Formula & Case & Theory & Remark & Isotropic hyperfine constant a_iso of ¹³⁹La [MHz] & Anisotropic ¹³⁹La hyperfine coupling constant b (A∥ = a + 2b) [MHz] \\
\hline
hexagonal lanthanum sesquioxide & F on the O site paired with an O vacancy, charge -1, spin 1, on the O site with 6 La at a mean 2.73 Å and the O site with 4 La at a mean 2.39 Å, about Cs symmetry, nucleus: La with 6 O at 2.31 to 2.75 Å and 1 F at 2.93 Å, 3.71 Å from the atom with the most spin & r²SCAN on HSE06 geometries & hardly checked against measurements for such a metal; the orbital term is left out, and may be large; the isotropic part lacks core polarization & 100 & 10.0 \\